SrZrO<sub>2</sub>Te (P4mm, no. 99) | PBEsol | E<sub>f</sub> -2.63 eV per atom